DFT results

[MACE-MPA-0 (machine-learned potential)] orthorhombic PtSi(100) slab, 11.3 Å thick layer: surface energy γ = 1.46 J m-2
[PBE] PtNiGeSi(100) slab [#4], 14.6 Å thick layer: surface energy γ = 0.60 J m-2